First-principles data

crystal	space group	system	theory	remark	result
O-vacancy defect near the interface between GeO2 and Ge(001)	-	Δz = 0.8 Å into Ge from interface 2, site with coordination 2 (all Ge)	TASK	one site in one model; not converged with the cell's size; the same calculation in HSE06 missed its lab check	effective U for charge state -1 0.07 eV
melt-quenched amorphous InGaZnO4 (quench rate 270 K/ps)	-	O atom (of a hydroxyl; neighbours Zn at 2.08 Å (which has 4 O), In at 2.22 Å (6 O), In at 2.25 Å (6 O); H at 0.971 Å; 0.97 Å from the defect) at interstitial H (charge +1; as a hydroxyl; nearest metals In at 2.7 Å, Zn at 2.8 Å, In at 2.8 Å, In at 3.1 Å and In at 3.1 Å)	LAK on r2SCAN geometries	such values missed their lab check; a learned potential made the glass; includes a lasting rearrangement of the glass	¹⁷O quadrupole coupling C_Q (eQV_zz/h) -6.66 MHz; η_Q 0.12
SF6 on an otherwise clean Ti(0001) surface	-	coverage 0.84 per nm², reacted: split into SF (on Ti) and 5 × F (on Ti), 5 S-F bonds opened	rev-vdW-DF2	the same calculation in r2SCAN+rVV10 missed its lab check; the program warned about an electronic state; other products may be lower	reactive chemisorption energy, gas-phase reference (negative = exothermic) -20.12 eV
amorphous SiO2 with 4.1 OH per nm²	-	reaction O-[C3H9Si]* + AlEt3 → O-AlEt2* + [C3H9Si]Et (AlEt3 = triethylaluminium) at a full inhibitor layer of (dimethylamino)trimethylsilane (bound by SiMe3(NMe2) + H* → SiC3H9* + C2H7N; 2.8 per nm²), 1.45 nm² cell	HSE06-D3(BJ)//r2SCAN+rVV10	not checked against measurements; one patch of a glass that a learned potential made; the slab has a lower form	saddle-point energy relative to the isolated reactants 1.29 eV; ΔE‡ (from the adsorbed state) 2.05 eV; reaction energy to the adsorbed products, relative to the separated reactants -1.88 eV; reaction energy to the fully separated products, referenced to the separated reactants -1.31 eV
gas-phase dissociative ionization e⁻ + Ru(allyl)(CO)2 → Ru(CO)2 + allyl⁺ + 2 e⁻	-	-	r2SCAN-D4//ωB97X-D3(BJ)	not checked against measurements	reaction threshold energy from thermochemistry at 0 K 11.33 eV
native-oxide model for ruthenium consisting of a disordered RuO2 layer on Ru(0001) with 3.8 OH per square nanometre	-	reaction O-[C3H9Si]* + Hf(NMe2)4 → O-Hf(NMe2)3* + [C3H9Si]NMe2 (Hf(NMe2)4 = tetrakis(dimethylamido)hafnium) at a full inhibitor layer of (dimethylamino)trimethylsilane (bound by SiMe3(NMe2) + H* → SiC3H9* + C2H7N; 2.5 per nm²), A = 1.57 nm², P = 10 Pa	transition-state theory on rev-vdW-DF2//r2SCAN+rVV10	not checked against measurements; a structure isn't fully relaxed; an upper limit; from a constrained structure, not a true saddle; its electronic state is in doubt; one patch of a glass that a learned potential made; the true top may be higher; with estimated vibrations	log10 of the first-order rate constant for reaction of the adsorbed species, in s⁻¹, at 250 °C -14.4
β-Ga2O3	-	P(O), three-coordinate oxygen site (two Ga_tet neighbors), defect charge -1, P relaxed off-center, electron–phonon scattering not included, 1 × 10²⁰ defects per cm³	HSE06 (partly with r2SCAN force constants) + T-matrix and Boltzmann transport	the same calculation in r2SCAN missed its lab check on dopants that give free carriers	mean rate of pure mass-difference scattering of phonons by defects at 1.5 THz 0.017 ns⁻¹; mean rate of pure mass-difference scattering of phonons by defects at 2 THz 0.065 ns⁻¹; mean rate of pure mass-difference scattering of phonons by defects at 3 THz 0.29 ns⁻¹; mean rate of pure mass-difference scattering of phonons by defects at 4 THz 1.1 ns⁻¹; mean rate of pure mass-difference scattering of phonons by defects at 6 THz 17 ns⁻¹
AlSb	-	Zn(Al), q = -1, no scattering by free electrons or holes	r2SCAN + T-matrix and Boltzmann transport	this method missed its lab check on dopants that give free carriers; the defect's scattering is probably a little low	κ_L at 300 K with 1 × 10¹⁷ defects/cm³ 62.8 W/(m·K); k_L (300 K, defect conc. 1e18 cm⁻³) 62.3 W/(m·K); 300 K lattice thermal conductivity at a defect density of 1E19 cm-3 58.0 W/(m·K); phonon thermal conductivity at 300 K and a defect density of 1 × 10²⁰ cm⁻³ 39.8 W/(m·K); κ_ph (T = 300 K, n_def = 1 × 10²¹ cm⁻³) 18.3 W/(m·K)
gaseous AlH(OtBu)⁻	-	anion of: (tert-butoxo)hydridoaluminium	ωB97M-V//ωB97X-D3(BJ)	-	2S+1 (ground state) 1
HfZrO4	Pc	Ga on Hf's site, polar orthorhombic phase, Hf and Zr in alternate (001) planes, charge +1, spin 1, about C1 symmetry, nucleus: Hf with 7 O at 2.02 to 2.23 Å, 3.76 Å from the atom with the most spin	DD-PBE0 on HSE06 geometries	a lower, rearranged state exists; the isotropic part lacks core polarization	¹⁷⁷Hf Fermi contact hyperfine interaction -12.2 MHz; dipolar ¹⁷⁷Hf hyperfine coupling constant T (A∥ = a_iso + 2T) -0.30 MHz
Si(100)-(2×1) with the dangling bond of each dimer atom saturated by H	-	band of the bend of SiH bonded to three Si (4 modes per cell) at the reacting site after the step Si-H* + Hf(NEtMe)4 → Si-Hf(NEtMe)3* + HNEtMe, 1.2 nm² per periodic cell	GGA-PBEsol	not checked against measurements; the product may have lower forms; rough, from few k-points	I_IR per cell (in-plane, x + y) 1200 km/mol
wurtzite CoO(0001) with 5.7 bridging OH per nm² (a model of native cobalt oxide)	-	reaction MoCl5 → MoCl4* + Cl* at a full inhibitor layer of acetylacetone (enol) (bound by Hacac + OH* → C5H7O2* + H2O; 2.8 per nm²), less one molecule per cell,, in-plane cell area 1.40 nm²	rev-vdW-DF2//r2SCAN+rVV10	not checked against measurements; its electronic state is in doubt; this method nearly closes the oxide's gap	ΔE‡ (from the adsorbed state) 0.92 eV